Calculated properties

germanium carbide [R-3m, No. 166], (0001)-plane biaxial strain: +1.2% / PBEsol / strain perpendicular to the (0001) plane: -0.202 %
niggliite (PtSn), (0001)-plane biaxial strain: -1.2% / PBEsol / strain perpendicular to the (0001) plane: 0.748 %
Al1 B1 N1 P1 [P3m1, No. 156], (0001)-plane biaxial strain: +0.8% / PBEsol / strain perpendicular to the (0001) plane: -0.245 %
Al1 Ga1 O3 [R3m, No. 160], (0001)-plane biaxial strain: +1% / PBE+D3(BJ) / strain perpendicular to the (0001) plane: -2.731 %
wurtzite AlN [P63mc], -2% biaxial strain in the (0001) plane / PBEsol / strain perpendicular to the (0001) plane: 1.136 %
Ga1 H1 Sn1 Sr1 [P3m1, No. 156], (0001)-plane biaxial strain: +0.8% / PBEsol / strain perpendicular to the (0001) plane: -0.561 %
As1 B1 Ga1 Sb1 [R3m, No. 160], (0001)-plane biaxial strain: +0.8% / r2SCAN / strain perpendicular to the (0001) plane: -0.253 %
Ti2InC [P63/mmc], -1% biaxial strain in the (0001) plane / PBEsol / strain perpendicular to the (0001) plane: 0.460 %
Ga1 In1 N2 [P3m1, No. 156], (0001)-plane biaxial strain: +1.2% / PBEsol / strain perpendicular to the (0001) plane: -0.735 %
Mg1 Se2 Zn1 [P3m1, No. 156], (0001)-plane biaxial strain: +1% / PBEsol / strain perpendicular to the (0001) plane: -0.780 %
Al1 In1 P2 [P3m1, No. 156], (0001)-plane biaxial strain: -1.5% / PBEsol / strain perpendicular to the (0001) plane: 0.821 %
Al1 B1 N2 [R3m, No. 160], (0001)-plane biaxial strain: +1.6% / PBEsol / strain perpendicular to the (0001) plane: -0.477 %
GeSiC2 [R3m], +2% biaxial strain in the (0001) plane / PBEsol / strain perpendicular to the (0001) plane: -0.345 %
C1 S1 Ti2 [P6_3/mmc, No. 194], (0001)-plane biaxial strain: +2% / PBEsol / strain perpendicular to the (0001) plane: -1.154 %
w-indium(III) nitride, (0001)-plane biaxial strain: -1.6% / PBEsol / strain perpendicular to the (0001) plane: 1.252 %
Be1 Se1 Te1 Zn1 [P3m1, No. 156], (0001)-plane biaxial strain: -0.75% / PBEsol / strain perpendicular to the (0001) plane: 0.336 %
B1 Ga1 N1 P1 [P3m1, No. 156], (0001)-plane biaxial strain: +3% / PBEsol / strain perpendicular to the (0001) plane: -0.647 %
Al2 Ga1 N1 P2 [P3m1, No. 156], (0001)-plane biaxial strain: -1.5% / r2SCAN / strain perpendicular to the (0001) plane: 0.692 %
Janus SnSSe, (0001)-plane biaxial strain: +1% / PBE+D3(BJ) / strain perpendicular to the (0001) plane: -1.071 %
In1 Na1 Se2 [R-3m, No. 166], (0001)-plane biaxial strain: +2.4% / PBEsol / strain perpendicular to the (0001) plane: -1.790 %
Al1 Ga1 N2 [R3m, No. 160], (0001)-plane biaxial strain: +1.6% / PBEsol / strain perpendicular to the (0001) plane: -0.648 %
MgZnO2 [R-3m], +4.5% biaxial strain in the (0001) plane / PBEsol / strain perpendicular to the (0001) plane: -2.749 %